Calculations on tetragonal Zr₄Se₃S (space group I4mm) with HSE (remark: doubtful: it includes the strain energy of another functional's geometry) yield a heat of formation of -1.44 eV/atom.

With MACE-MPA-0 (machine-learned potential), we obtain for monoclinic Ti₂Sn₃Se₁₀ (space group C2/m) (remark: doubtful: it includes the strain energy of another functional's geometry) a heat of formation of -0.60 eV/atom.